| Crystal | Symmetry | Case | Method | Remark | Result |
|---|---|---|---|---|---|
| La2Au | Fm-3m | - | r2SCAN+SOC | doubtful | average Fermi velocity 2.797 10⁵ m/s |
| W2RuNi | Pmm2 | +2% uniaxial deformation along [001] | GGA-PBEsol | - | average Fermi velocity 3.449 10⁵ m/s; E_strain 5.593 meV atom⁻¹; uniaxial normal stress (compression negative) 6.564 GPa |
| LaScCu2 | Fm-3m | - | HISS | doubtful | average Fermi velocity 4.729 10⁵ m/s |
| MgZr3 | Pmm2 | - | LDA (VWN) | - | average Fermi velocity 2.010 10⁵ m/s |
| PtAg3 | Pm-3m | - | OFR2 | - | average Fermi velocity 8.710 10⁵ m/s |
| AuInPd2 | P4/mmm | - | GGA-PBEsol | doubtful | average Fermi velocity 8.239 10⁵ m/s |
| PtB | P4/nmm | - | rSCAN | doubtful: the k-mesh, or the interpolation on it, may be too coarse | average Fermi velocity 4.841 10⁵ m/s |
| Zn2PtAg | P4/mmm | - | GGA-PBEsol | doubtful | average Fermi velocity 10.57 10⁵ m/s |